Ga2Al4P3Sb3 [P-4m2, No. 115], P-4m2 ordering, 22% unlike pairs by PET-MAD-S 1.6 (machine-learned potential) -> wavenumber of the lowest-lying optical phonon at the Brillouin zone centre (negative if imaginary) 50.41 cm-1
Rb4RuO4 [C2/m, No. 12] by MACE-MPA-0 (machine-learned potential) -> wavenumber of the lowest-lying optical phonon at the Brillouin zone centre (negative if imaginary) 71.28 cm-1